Calculations on Ba4Ta3VO12 (Im-3m) with r2SCAN+U yield a L* of 40, a colour parameter a* of 41, a colour coordinate b* of 12 and a colour coordinate C* (CIELAB) of 43. With r2SCAN+rVV10, we obtain for Ba4Pt2CuZn (P-6m2, No. 187) a bulk modulus B0 of 22 GPa. Calculations on C13H17N3O (Cc, No. 9) with r2SCAN+rVV10 shifted to the HSE06 gap yield a lowest photon energy with direct absorption coefficient α_dir ≥ 1 μm⁻¹ of 5.99 eV, a calculated E_onset − Eg of 0.22 eV, a lowest photon energy with direct absorption coefficient α_dir ≥ 10 μm⁻¹ of 6.10 eV, a 589 nm absorption coefficient due to k-conserving transitions of 0.00 per μm and a η_max of an ideal 0.5 μm thick solar cell (direct transitions only) of 0.0 %. With r²SCAN, we obtain for Sc3SbO7 (Cmcm, No. 63) a formation energy of -3.10 eV/atom. With HSE06, we obtain for Tb7NiI12 (R-3, No. 148) (remark: 4f levels left out) a calculated band gap of 0.29 eV. Calculations on La3Cu2Ga9 (Immm, No. 71) with r²SCAN yield a NN Cu–Ga separation of 2.50 Å, a first-neighbor distance r(Ga–Ga) of 2.62 Å and a NN La–Ga separation of 3.17 Å. With r²SCAN, we obtain for RhPt12Cu3 (P4/mmm) a Rh 4d projected DOS at the Fermi level (states/eV per Rh atom) of 1.47, a Pt 5d projected DOS at the Fermi level (states/eV per Pt atom) of 0.90 and a Cu 3d projected DOS at the Fermi level (states/eV per Cu atom) of 0.29. Calculations on Sr2PN3 (Cmcm, No. 63) with r²SCAN yield a formation energy of -1.11 eV/atom. Calculations on Ba2LaRuO6 (R-3, No. 148) with r²SCAN yield a mean Bader charge on barium atoms of 1.58 e, a mean Bader charge on lanthanum atoms of 2.07 e, a mean Bader charge on ruthenium atoms of 2.15 e and a mean Bader charge on oxygen atoms of -1.23 e. With r²SCAN, we obtain for NaCl-type PaP a reflectance dip wavelength of 560 nm and a reflectance at the local minimum of the reflection spectrum of 24 %. With r²SCAN, we obtain for ScZrFeCo (P4mm) a Fermi-level density of states of 0.41 per eV per atom. With r²SCAN, we obtain for La2GaSn (P21/m, No. 11) an occupation n_4p per Ga atom of 2.2, a barycentre of the filled part of the Ga 4p band referenced to the Fermi energy of -1.63 eV, an occupation n_5s per Sn atom of 1.3, a barycentre of the filled part of the Sn 5s band referenced to the Fermi energy of -7.26 eV, an occupation n_5p per Sn atom of 2.8 and a barycentre of the filled part of the Sn 5p band referenced to the Fermi energy of -1.97 eV. Calculations on ScMgPdCu (F-43m) with r²SCAN yield an interband part of Im ε(ω) at a photon energy of 3 eV of 7.3 and an interband part of Im ε(ω) at a photon energy of 5 eV of 7.0. Calculations on Cs5Au2OI (Immm) with r2SCAN+rVV10 yield a NN Cs–O separation of 2.84 Å, a NN Cs–Au separation of 3.49 Å and a NN Cs–I separation of 4.06 Å. Calculations on W6PCl17 (C2, No. 5) with r2SCAN+U+rVV10 yield a formation energy relative to the convex hull of 137 meV per atom and a density of 5.10 g/cc. With r²SCAN, we obtain for Y3MgNi2 (P4/mmm) an unscreened free-electron (Drude) plasma energy of 4.63 eV, a minimum unscreened plasma energy over polarizations of 4.39 eV, a ħω of the lowest plasmon of 12.01 eV, a −Re(ε)/Im(ε) at a wavelength of 633 nm of 0.09, a solar absorptance at zero transmittance of 42 % and a daylight transmission at 10 nm thickness of 35 %.